| compound | space group | case | theory | remark | bulk elastic modulus [GPa] | observed |
|---|---|---|---|---|---|---|
| Hg5ZnS2Te4 | P3m1, No. 156 | - | SOGGA | - | 49 | - |
| Mg3Sn2Se2Te3 | C2/m, No. 12 | - | GGA-PBEsol | - | 50 | - |
| NiAg | Pmma, No. 51 | - | EAM (force field) | - | 125 | - |
| gamma-CuI | F-43m | - | GFN1-xTB (tight binding) | - | 53 | bulk modulus 35.5 GPa |
| NbCo3B2 | P6/mmm, No. 191 | - | PET-OMat-S (machine-learned potential) | - | 260 | - |
| AuAgCo2In2 | P3m1 | - | PET-OMat-S (machine-learned potential) | - | 101 | - |
| Ga3B3As4Bi2 | P3m1, No. 156 | - | PET-MAD-S 1.6 (machine-learned potential) | - | 77 | - |
| ordered In0.625Ga0.375Sb | C2/m, No. 12 | - | SevenNet-0 (machine-learned potential) | - | 46 | - |
| C30H20OTe | P-1, No. 2 | - | r2SCAN+D3(BJ) | - | 10 | - |
| CoIn4 | Im-3m | - | PET-OMat-S (machine-learned potential) | - | 60 | - |
| Mg2In2S3Te2 | P-3m1 | - | rev-vdW-DF2 | - | 32 | - |
| Y2ZnSb4 | P-4m2, No. 115 | - | PET-MAD-S 1.6 (machine-learned potential) | - | 59 | - |
| SrCdS2O8 | R-3, No. 148 | in the SrMgS2O8 lattice | GGA-PBEsol | - | 89 | - |
| Na2BeGeAs2 | P3m1, No. 156 | - | GGA-PBEsol | - | 41 | - |
| CrFeRhGe | F-43m | - | MACE-MPA-0 (machine-learned potential) | doubtful: the cell is unstable against strain in DFT | 169 | - |
| Li2ZnBr2I2 | P1 | - | PET-MAD-S 1.6 (machine-learned potential) | - | 14 | - |
| Fe3AlB4 | Pmmm | - | PET-OMat-S (machine-learned potential) | - | 219 | - |
| CdHgZn4S6 | P3m1, No. 156 | - | PET-OMAD-S+D3(BJ) (machine-learned potential) | - | 73 | - |
| HfMo5 | Cmmm, No. 65 | in the VMo5 lattice | r²SCAN | - | 312 | - |
| LaPd2GeSb | P4/nmm, No. 129 | - | GGA-PBEsol | - | 116 | - |
| Lu6Bi2O | Fm-3m, No. 225 | - | MACE-MPA-0 (machine-learned potential) | - | 42 | - |
| LaYRu2CSi2 | Cm | - | PET-OMat-S (machine-learned potential) | - | 109 | - |
| P3Te2S2 | C2/m, No. 12 | - | PET-MAD-S 1.6 (machine-learned potential) | - | 20 | - |
| K3NbO4 | I-42m, No. 121 | - | SevenNet-l3i5 (machine-learned potential) | - | 36 | - |